compound & symmetry & system & theory & remark & result \\
\hline
2H-MoS2 & P63/mmc & C on S's site next to F on S's site, 2H polytype, at the measured lattice, charge -1, Cs symmetry, local vibrational mode: the highest of 4 & r2SCAN & - & harmonic vibrational wavenumber 722 cm^-1; harmonic vibrational wavenumber after ¹²C → ¹³C isotopic substitution of the defect's C 696 cm^-1 \\
amorphous InGaZnO4 with 6.9 OH/nm² & - & reaction O-Zr(C5H5)(NMe2)2* + H2O → O-Zr(C5H5)(NMe2)(OH)* + HNMe2 (co-reactant's ligand exchange; following O-H* + ZrCp(NMe2)3 → O-Zr(C5H5)(NMe2)2* + HNMe2; the grafted Zr is bonded to two O of the surface), 1.16 nm² cell & transition-state theory on HSE06-D3(BJ)//r²SCAN+rVV10 & r2SCAN+rVV10 missed its lab check on barriers; a higher saddle may lie on the way; a lower path may exist; one patch of a glass that a learned potential made; the products lie above the transition state; the saddle may be that of another motion & log10[k(400 °C)/s⁻¹], starting from the adsorbed state 7.6 \\
bare Cu(111) & - & band of the umbrella of CH3 bonded to N (mixed with the antisymmetric deformation of CH3 bonded to Si; 2 modes per cell) at the reacting site after the step SiMe3(NMe2) → SiMe3* + NMe2*, 0.9 nm² cell & rev-vdW-DF2 & not checked against measurements; the product may have lower forms & surface-normal component of the infrared intensity per cell 0.9 km/mol \\
third transition state in the aqueous cleavage of the Ge-N bond of GeF3-NHGe(OH)3 (a cluster model of the oxidised surface of a nitride of Ge) by H3PO4 & - & 3 further explicit waters, etchant at 1 mol/L, associative path; at this point: Ge-O forms & ωB97M-V/SMD//B3LYP-D4 & - & Wiberg bond order (WBO) of the germanium–nitrogen bond to the leaving group 0.52; IAO charge on the central Ge atom 1.87 e; leaving-nitrogen IAO charge -0.89 e; Wiberg index of the developing Ge···O bond 0.04 \\